Within r²SCAN+rVV10, a Se-on-P substitution (SeP) in paraelectric SnPS3 (1 in 8) (remark: doubtful: the cells may differ in a second way, such as a distortion that only some of them made, so their differences needn't come from the stated change) is found to have a calculated maximum gap around the Fermi energy of 1.347 eV and a calculated gap between the highest occupied and lowest unoccupied levels of 0.523 eV.